According to PET-OMat-S+D3(BJ) (machine-learned potential), BAl4Sb5 (Cm) has a formation energy from the elements of 0.10 eV atom⁻¹.
According to DFT-PBEsol, CaFe2Si2N (I4/mmm) has a formation energy from the elements of -0.69 eV atom⁻¹.
At the DFT-r2SCAN level, Ca2Cu4Se3S (Cm) shows a formation energy from the elements of -1.01 eV atom⁻¹.
According to r2SCAN+SOC, Ca3Cu2Zn2P4 (P-3m1) has a formation energy from the elements of -0.93 eV atom⁻¹.
At the MACE-MPA-0 (machine-learned potential) level, Ti2NbAl5 (Pmmm) shows a formation energy from the elements of -0.39 eV atom⁻¹.
At the DFT-PBEsol level, CdLaZnIn2 (I4mm) shows a formation energy from the elements of -0.39 eV atom⁻¹.
At the TM level, Zr2Si3 (Fdd2) (remark: doubtful: it includes the strain energy of another functional's geometry) shows a formation energy from the elements of -0.80 eV atom⁻¹.
According to DFT-HSE06, Rb2Ba2BiSb (P-4m2) has a formation energy from the elements of -0.80 eV atom⁻¹.
According to vdW-DF2, MgZn4Te5 (I-4m2) has a formation energy from the elements of -0.62 eV atom⁻¹.
At the vdW-DF-cx level, CaCu2InS4 (I-42m) shows a formation energy from the elements of -0.94 eV atom⁻¹.
At the MS0 level, Cu2TlGaS4 (I-4) shows a formation energy from the elements of -0.38 eV atom⁻¹.
At the RPA@r2SCAN level, NaSnAs (P3m1) shows a formation energy from the elements of -0.40 eV atom⁻¹.
According to r2SCAN+rVV10, Hg5S2Se2Te (R3m) has a formation energy from the elements of -0.20 eV atom⁻¹.
At the MACE-MPA-0 (machine-learned potential) level, BaNi3Zn2 (P6/mmm) shows a formation energy from the elements of -0.11 eV atom⁻¹.
At the r2SCAN+SOC level, Sr2AgAu3Al6 (P-6m2) (remark: doubtful: it includes the strain energy of another functional's geometry) shows a formation energy from the elements of -0.53 eV atom⁻¹.
At the PET-OMAD-S (machine-learned potential) level, Sn5S2Se3 (R-3m) shows a formation energy from the elements of -0.45 eV atom⁻¹.
According to PET-OMat-S (machine-learned potential), Zr3PdAl3Ge2 (P-62m) has a formation energy from the elements of -0.69 eV atom⁻¹.
According to DFT-PBEsol, Al4S2Te3Se (P1) has a formation energy from the elements of -0.65 eV atom⁻¹.
According to r2SCAN+SOC, WTiC2 (P31m) has a formation energy from the elements of -0.05 eV atom⁻¹.
At the DFT (LDA) level, W5Cu (Cmmm) (remark: doubtful: it includes the strain energy of another functional's geometry) shows a formation energy from the elements of 0.32 eV atom⁻¹.
According to r2SCAN-L, CsNaZnO2 (C2/c) has a formation energy from the elements of -1.47 eV atom⁻¹.
At the TPSS level, Cs2BaH4 (I4/mmm) shows a formation energy from the elements of -0.29 eV atom⁻¹.
According to DFT-HSE06, ZnRu2B2 (P4/mbm) has a formation energy from the elements of -0.28 eV atom⁻¹.
According to DFT-r2SCAN, BaPtCuGe2 (I-4m2) has a formation energy from the elements of -0.56 eV atom⁻¹.